Calculations on KAs8 in P-3m1 with DFT (r2SCAN) yield a spectrally averaged (700–1350 nm) volume-normalised absorption of a small nanosphere in water of 4.7 μm² per μm³ and a spectrally averaged (400–700 nm) volume-normalised absorption of a small nanosphere in water of 11.7 μm² per μm³.

Calculations on Li5Sr2Cu3N4 in Pmmm with DFT (r2SCAN) yield a net spin moment of 0.00 Bohr magnetons per atom.

With r²SCAN+rVV10, we obtain for K2SnTe2 in Immm (remark: the magnetic order is undecided) a net spin moment of 0.14 Bohr magnetons per atom.

With r²SCAN+rVV10, we obtain for K4Na4Ni3Ga4 in P-3m1 a net spin moment of 0.00 Bohr magnetons per atom.

With hybrid DFT (HSE06), we obtain for irarsite (IrAsS) in P2_13 a theoretical energy band gap of 2.43 eV.

With r²SCAN+rVV10, we obtain for Ba3WO3N2 in Cc a formation energy of -2.22 eV per atom.

With DFT (r2SCAN), we obtain for V2O5 in Pna21 an ε∞ of 5.30, a frequency of the softest optical mode at the Brillouin-zone center of 46 cm^-1, a frequency of the highest optical mode at the Γ point (LO–TO splitting included) of 1047 cm^-1 and a mean polar phonon frequency of 134 cm^-1. Experiment gives V2O5 (Pmmn) an electronic permittivity of 4.

With DFT (r2SCAN), we obtain for Yb2TlPb2 in Cmmm a volume per atom of 28.1 Å³/atom.

Calculations on Na3As-type sodium antimonide with r²SCAN+rVV10 (remark: without LO-TO splitting) yield a highest phonon wavenumber at q = 0 (without LO–TO splitting) of 206 cm^-1.

With DFT (r2SCAN), we obtain for bismuth phosphate in I4_1/a a ρ of 7.16 g/cm³ and a cohesion energy of 4.88 eV per atom. In the lab, BiPO4 (P21/m) shows a density of 6.323 g/cm³.

With PBEsol, fully quasi-harmonic, we obtain for Hf3Si2 in P4/mbm a PBEsol orientation-averaged coefficient of linear thermal expansion α at room temperature in the full quasiharmonic approximation of 7.5 ×10⁻⁶ K⁻¹.

Calculations on rock-salt cesium hydride in Fm-3m with DD-RSH-CAM with spin-orbit coupling yield a theoretical energy band gap of 4.74 eV. When CsH (Fm-3m) is measured, the band gap is 4.4 eV (at zero pressure).

With r²SCAN+rVV10, we obtain for Rb2KTlCl4 in R-3m a ρ of 4.12 g/cm³, an energy relative to the most stable decomposition products of 13 meV/atom and a cohesion energy of 3.28 eV per atom.

Calculations on Hf2Ta5Ga in P4/mmm with DFT (r2SCAN) yield a ρ of 14.89 g/cm³, an energy relative to the most stable decomposition products of 62 meV/atom, a cohesion energy of 7.04 eV per atom and a DOS at EF of 1.08 per eV per atom.

With r²SCAN+rVV10, we obtain for selenium dioxide in Pmc2_1 a theoretical energy band gap of 3.80 eV.

With DFT (r2SCAN), we obtain for BaHgO2 in R-3m a maximum phonon frequency ω_max at the Gamma point (no NAC) of 643 cm^-1, a frequency of the most intense Raman mode in the 120–400 cm⁻¹ range of 197 cm^-1, a Raman scattering efficiency of the strongest peak in the 120–400 cm⁻¹ range of 581.6 10⁻⁹ per cm and steradian, a differential Raman cross-section per unit volume summed over all non-LO lines between 120 and 400 cm⁻¹ of 581.6 10⁻⁹ per cm and steradian and a contribution of the strongest Raman mode between 120 and 400 cm⁻¹ to the total peak area above 50 cm⁻¹ (without longitudinal optical modes) of 61 %.

With hybrid DFT (HSE06), we obtain for Ba2CdWO6 in P-3m1 a theoretical smallest direct gap of 4.43 eV, a ρ of 6.43 g/cm³ and an energy relative to the most stable decomposition products of 202 meV/atom.

Calculations on CsSiBr3 in R-3m with r²SCAN+rVV10 yield a formation energy of -1.07 eV per atom.

Calculations on Y3Sc2In3 in P6_3/mcm with DFT (r2SCAN) yield a formation energy of -0.53 eV per atom.

With DD-r²SCANH with spin-orbit coupling, we obtain for Lu2CBr2 in R-3m a DD-r²SCANH Eg(min. direct) − Eg(fundamental) of 0.23 eV.

Calculations on Ac2IrTl4In4 in I4/mmm with DFT (r2SCAN) yield a volume per atom of 27.9 Å³/atom.

With DFT (r2SCAN), we obtain for Cd2SiO4 in Fddd (temperature: 300, carriers: electrons, doping: 19) an effective polar phonon frequency in energy units of 47 meV and a P-wave modulus M as provided to AMSET of 190 GPa.

With a fit to the RPA's screening (on r²SCAN's bands), we obtain for BaSrIn4P4 in P-3m1 an inverse screening length of 1.19 Å⁻¹.

Calculations on Ni3MnO4 in Cmmm with derived from harmonic phonons (r²SCAN+U, with PBE+U's Born charges) yield a harmonic volumetric phonon heat capacity ρc_v at 298 K calculated with r²SCAN+U of 3.55 MJ/(m³·K).

With r²SCAN+rVV10, we obtain for CrSI in P4_2/mmc a net spin moment of 1.00 Bohr magnetons per atom.

With hybrid DFT (HSE06), we obtain for gallium monoxide in P6_3/mmc a theoretical smallest direct gap of 2.37 eV.

With r²SCAN+D4, we obtain for Ta2O3(C2O4)2 in Cmmm an εs of 16.1.

With DFT (r2SCAN), we obtain for Chevrel phase InMo6Se8 a volume per atom of 21.7 Å³/atom.

With DFT (r2SCAN), we obtain for Na2BaSrH6 in R3 a modulus of rigidity (G) of 15.5 GPa and a Young's modulus of 37.1 GPa.

Calculations on CaAu2Si2 in I4/mmm with DFT (r2SCAN) yield a ρ of 8.63 g/cm³, an energy relative to the most stable decomposition products of -3 meV/atom, a cohesion energy of 4.15 eV per atom and a DOS at EF of 0.26 per eV per atom.

With r²SCAN+rVV10, we obtain for Bi2BrCl7 in Imm2 a volume per atom of 27.7 Å³/atom.

Calculations on SbTe2 in P-3m1 with DFT-PBEsol yield a ρ of 6.79 g/cm³ and a DOS at EF of 0.64 per eV per atom.